DFT results

| Formula | Case | Theory | Remark | Result |
|---|---|---|---|---|
| amorphous SiO2 with a surface concentration of 1.4 free –OH sites/nm² | etch step (*O)3Si(OH) + HF(g) → (*O)2SiF(OH) + *OH (HF breaking the Si-O back bond), at the silicon atom originally bound to oxygen at 1.62, 1.63, 1.65 and 1.66 Å, with the 1.66 Å bond being cleaved, 1.45 nm² slab model | RPBE//r2SCAN+rVV10 | not checked against measurements; one patch of a glass that a learned potential made; one site of one small amorphous model; the surface is metastable, as it has a lower form | adsorption energy before reaction (negative if bound) -0.11 eV; reaction energy (from the separated reactants to the product) -1.37 eV; reaction energy (from the separated reactants to the product, at the best site found) -1.40 eV |
| Si(111), with one Cl on each top Si atom | etch step (*Si)3SiCl + HF(g) → (*Si)2SiClF + *SiH (HF breaking the Si-Si back bond), 1.15 nm² cell | RPBE//r2SCAN+rVV10 | not checked against measurements | adsorption energy before reaction (negative if bound) 0.01 eV |